a ferroelectric o-phase (Pca21) ZrO₂ (111) layer between two grounded Ru (0001) contacts (6 cation planes thick, hcp Ru strained to fit the film, abrupt single-domain model, polarization counted from cubic fluorite, polarized from bottom to top, with one O vacancy just above cation plane 4 from the bottom (by its place in the cubic fluorite), on a site that is threefold in the bulk, one per 46 Å², neutral cell) was studied in PBEsol on r²SCAN+rVV10 geometries (remark: not checked against measurements; an energy is sensitive to spin), where its uncorrected vacancy formation energy referenced to O₂ at 0 K equals 5.88 eV.